DFT results

* Ni5SiTe2 [I4/mmm]: r2SCAN meta-GGA calculated VBM–CBM gap 0.00 eV